Simulation summary

Compound	Symmetry	Case	Method	Remark	Result
Al4GaB3N8	Cm	neutral Ga-on-B antisite defect (site 1 of 3), 32-atom simulation cell	ωB97X	-	calculated largest energy gap near the Fermi level 11.06 eV; calculated ε(lowest unoccupied) − ε(highest occupied) 11.06 eV
AgSeO3	P21/m	sheet, 1-layer slab	HSE03	-	DOS within ~0.2 eV of EF 0.363 states/eV per atom
Na2CuN	P4/mmm	-	vdW-DF3-opt2	doubtful: it includes the strain energy of another functional's geometry	formation energy referenced to the Pm-3m phases of Cu3N and Na3N -209.5 meV per atom
rhombohedral lithium niobate	R3c	Pt substitutional on Li, on 1 of 14 sublattice sites	optB86b-vdW	doubtful: it includes the strain energy of another functional's geometry	energy of substitution 6.88 eV
AlIn2ScO6	C2/m	N substitutional on O (3-fold site), on 1 of 24 sublattice sites	LDA	doubtful: it includes the strain energy of another functional's geometry	energy of substitution 4.70 eV
Au2ZnGa2	P63/mmc	Cu substituting for Au, 1 in 12	HSE06	-	DOS within ~0.4 eV of EF 0.322 states/eV per atom
BiCuBaSe3(010) surface	P21/m	thickness t = 8.3 Å	PBEsol	-	ionization energy 4.54 eV
AlGa3N3P	R3m	-	PBEsol+D3(BJ)	-	formation energy from the elements -0.50 eV per atom
RuLa2SrO6	R-3	neutral La monovacancy, 30-atom simulation cell	PBEsol	-	calculated largest energy gap near the Fermi level 0.266 eV; calculated ε(lowest unoccupied) − ε(highest occupied) 0.266 eV
Zn3Cd4S6Se	R3m	neutral S monovacancy (site 5 of 6), 42-atom supercell, elemental reference states	r²SCAN+D4	doubtful: it includes the strain energy of another functional's geometry	defect formation enthalpy ΔHf 4.40 eV
BiSrAs(001) surface	Cmcm	thickness t = 6.5 Å	HSE12	doubtful: it includes the strain energy of another functional's geometry	surface energy γ 0.57 J/m²
nickel tetrafluoride	P-1	Cl substitutional on F (3-fold site), on 1 of 28 sublattice sites	N12	-	net spin magnetization integrated over the cell 14 Bohr magnetons; max. atomic spin moment ms 1.628 Bohr magnetons
Cu2SnCl6	R-3	-	PET-OMat-S+D3(BJ) (machine-learned potential)	-	isotropic shear modulus μ (Hill approximation) 12.53 GPa; Hill-averaged Young's modulus 31.28 GPa; C11 49.50 GPa; C12 16.00 GPa; C13 7.14 GPa; C33 32.91 GPa
Mo3TiSi2C6	P3m1	Nb substitutional on Ti, on 1 of 4 sublattice sites	r2SCAN	-	DOS within ~0.4 eV of EF 0.434 states/eV per atom
Hf2Ge	I4/mcm	As substitutional on Ge, on 1 of 8 sublattice sites	PBEsol+SOC	-	DOS within ~0.4 eV of EF 0.434 states/eV per atom
AlMo2N	P63/mmc	-	r2SCAN	-	cell length a 2.833 Å; c-axis lattice parameter 14.67 Å